First-principles data

Task: estimate the HSE result for the (100) surface of NaCdSb (Pnma) (ending in Na over Cd, from the bulk band edges).
Answer: IP 2.98 eV

Q: What does r²SCAN give for a dilute Zn impurity in B20 cobalt monosilicide (remark: it replaces Si)?
A: The enthalpy of dissolution per solute atom at saturation is 0.40 eV and the volume change ΔV is 3.4 Å³ per solute atom.

Task: estimate the HSE result for a scandium atom occupying a hafnium lattice site in monoclinic ordered Hf₀.₅Zr₀.₅O₂ (Pc, no. 7) (an ordered alloy) (remark: the host may rearrange around Sc_Hf(+1)).
Answer: defect magnetic moment μ in the q = +1 state 2 μ_B

Q: What does r²SCAN with HSE06 band edges give for Al on Si's site in Bi2SiO5 (Cmc21) (remark: further charges may be stable)?
A: The number of unpaired electrons per defect of charge 0 is 1 and the number of unpaired electrons per defect of charge -1 is 0.00.